Simulation summary

Ti₃Ir₂CoGa₂Al (space group Amm2) / DFT-PBEsol / average volume per atom: 14.3 Å^3/atom
HfZrCN (space group P3m1) / DFT-PBEsol / formation energy: -1.47 eV per atom
H₂Pb₃O₃I₂ (space group P1̄), neutral I-site vacancy (V_I) (1-fold site), 40-atom cell / DFT (LDA) / total spin moment per cell: 1 μ_B / max. atomic spin moment ms: 0.680 μ_B
Co₂In₃ intermetallic (space group P3̄m1), (101̄0) surface plane, 11.3 Å film / DFT-r2SCAN / net magnetization: 0.52 μ_B/atom